Formula, System, Theory, Remark, Electron affinity [eV]
GeS, two-dimensional crystal, r2SCAN+rVV10, doubtful, 3.92